First-principles data

Sn2SiGe3 in Imm2, +0.5% biaxial strain in the (001) plane by RPBE → electronic density of states near the Fermi level (within about 0.2 eV) 0.042 states/eV per atom
ReMoS4 in P-6m2, No. 187 by SCAN → electronic density of states near the Fermi level (within about 0.2 eV) 0.554 states/eV per atom
NbWSe4, sheet by LDA → electronic density of states near the Fermi level (within about 0.2 eV) 0.580 states/eV per atom
rutile vanadium(IV) oxide, +1% biaxial strain in the (001) plane by r2SCAN (remark: doubtful) → electronic density of states near the Fermi level (within about 0.2 eV) 0.815 states/eV per atom, total energy per atom referenced to zero strain 2.320 meV/atom, mean in-plane stress σ∥ (positive = tensile) 4.354 GPa
InAuPdPt in Pmm2, No. 25, +1% biaxial strain in the (001) plane by PBEsol → electronic density of states near the Fermi level (within about 0.2 eV) 0.301 states/eV per atom, ⟨vF⟩ 8.019 10⁵ m/s
Ni2PtFe in Pmmm, No. 47, -1.2% biaxial strain in the (001) plane by LDA → electronic density of states near the Fermi level (within about 0.2 eV) 1.160 states/eV per atom, ⟨vF⟩ 2.562 10⁵ m/s, spin polarisation of the electronic states near the Fermi level -35.17 %, highest spin moment of any atom 2.620 μ_B, total energy per atom referenced to zero strain 4.047 meV/atom, mean in-plane stress σ∥ (positive = tensile) -4.693 GPa
Ta2CaPbO6 in I-42m, No. 121 by PBEsol → electronic density of states near the Fermi level (within about 0.2 eV) 0.331 states/eV per atom
VTiBa2S6 in P-3m1, No. 164, +0.75% biaxial strain in the (11-20) plane by LDA (remark: doubtful) → electronic density of states near the Fermi level (within about 0.2 eV) 0.333 states/eV per atom
Ni4GeSi3 in R3, No. 146, -1.2% biaxial strain in the (0001) plane by PBEsol → electronic density of states near the Fermi level (within about 0.2 eV) 0.360 states/eV per atom, total energy per atom referenced to zero strain 2.949 meV/atom, mean in-plane stress σ∥ (positive = tensile) -3.249 GPa
PdPt2IrSi4 in Pm, No. 6, -0.5% uniaxial strain along [010] by PBEsol → electronic density of states near the Fermi level (within about 0.2 eV) 0.239 states/eV per atom, total energy per atom referenced to zero strain 0.173 meV/atom, stress along the uniaxial loading direction (positive for tension) -0.754 GPa
WSiC2 in I-42d, No. 122, +2% biaxial strain in the (001) plane by PBE → electronic density of states near the Fermi level (within about 0.2 eV) 0.691 states/eV per atom
carborundum in Cm, No. 8 by PBE → electronic density of states near the Fermi level (within about 0.2 eV) 0.168 states/eV per atom
TaNi3 in I4/mmm, on the lattice of TaPd3 by WC → electronic density of states near the Fermi level (within about 0.2 eV) 0.486 states/eV per atom, ⟨vF⟩ 3.661 10⁵ m/s, highest spin moment of any atom 0.000 μ_B
cadmium monoxide in P4/nmm, No. 129, on the lattice of SnO by rev-vdW-DF2 → electronic density of states near the Fermi level (within about 0.2 eV) 0.622 states/eV per atom
Cu2CaSrSe4 in P4/mmm, No. 123, -2.25% biaxial strain in the (100) plane by PBE → electronic density of states near the Fermi level (within about 0.2 eV) 0.326 states/eV per atom, total energy per atom referenced to zero strain 6.189 meV/atom, mean in-plane stress σ∥ (positive = tensile) -1.827 GPa
RuScGe in P-62m, No. 189 by WC → electronic density of states near the Fermi level (within about 0.2 eV) 0.297 states/eV per atom
GeSc2Se2Te2 in R3m, No. 160, +3% biaxial strain in the (0001) plane by rVV10 → electronic density of states near the Fermi level (within about 0.2 eV) 0.273 states/eV per atom, total energy per atom referenced to zero strain 13.62 meV/atom, mean in-plane stress σ∥ (positive = tensile) 2.530 GPa
NbSSe in R3m, No. 160 by PBE+D3(BJ) → electronic density of states near the Fermi level (within about 0.2 eV) 0.890 states/eV per atom, ⟨vF⟩ 2.304 10⁵ m/s
WTaS2Se2 in P3m1, No. 156 by PBE+D3(BJ) → electronic density of states near the Fermi level (within about 0.2 eV) 0.431 states/eV per atom
CuZr in Pm-3m, +1% uniaxial strain along [110], other dimensions held by PBE+rVV10L → electronic density of states near the Fermi level (within about 0.2 eV) 1.373 states/eV per atom, ⟨vF⟩ 2.942 10⁵ m/s
CoAgCs2F6 in Fm-3m, No. 225 by PBE (remark: doubtful: the average over energy may be far from the value at the Fermi level itself, and can even change the other way) → electronic density of states near the Fermi level (within about 0.2 eV) 0.975 states/eV per atom
MoNbTa2C4 in Cm, No. 8, +0.8% biaxial strain in the (001) plane by PBE → electronic density of states near the Fermi level (within about 0.2 eV) 0.308 states/eV per atom, total energy per atom referenced to zero strain 2.619 meV/atom, mean in-plane stress σ∥ (positive = tensile) 5.286 GPa
CrTaN2 in Pmm2, No. 25, on the lattice of TaWN2 by PW91 → electronic density of states near the Fermi level (within about 0.2 eV) 0.487 states/eV per atom, ⟨vF⟩ 2.039 10⁵ m/s, spin polarisation of the electronic states near the Fermi level 65.26 %, highest spin moment of any atom 1.012 μ_B
Nb4CN3 in Pmm2 by LDA → electronic density of states near the Fermi level (within about 0.2 eV) 0.392 states/eV per atom
CuPbCaO3 in Imm2, No. 44, at 2.5 GPa by PBEsol → electronic density of states near the Fermi level (within about 0.2 eV) 0.145 states/eV per atom
TiHfN2 in P-6m2, No. 187 by r2SCAN+rVV10 → electronic density of states near the Fermi level (within about 0.2 eV) 0.471 states/eV per atom, ⟨vF⟩ 3.128 10⁵ m/s, spin polarisation of the electronic states near the Fermi level 23.97 %, highest spin moment of any atom 0.611 μ_B
GeC3 in Imm2, No. 44 by PBEsol → electronic density of states near the Fermi level (within about 0.2 eV) 0.014 states/eV per atom
rock-salt zirconium(III) nitride in Fm-3m, No. 225 by r2SCAN → electronic density of states near the Fermi level (within about 0.2 eV) 0.322 states/eV per atom, ⟨vF⟩ 10.52 10⁵ m/s
Pb5C2Ge3 in I-4m2, No. 119 by r2SCAN → electronic density of states near the Fermi level (within about 0.2 eV) 0.164 states/eV per atom
AlCuIr in Fmmm, No. 69 by PBEsol → electronic density of states near the Fermi level (within about 0.2 eV) 0.431 states/eV per atom
GaInBAs3 in P3m1, No. 156 by PBEsol → electronic density of states near the Fermi level (within about 0.2 eV) 0.050 states/eV per atom
CoAl in Pm-3m, No. 221, on the lattice of HfCo by PBE → electronic density of states near the Fermi level (within about 0.2 eV) 0.892 states/eV per atom, ⟨vF⟩ 3.297 10⁵ m/s, spin polarisation of the electronic states near the Fermi level -1.05 %, highest spin moment of any atom 0.625 μ_B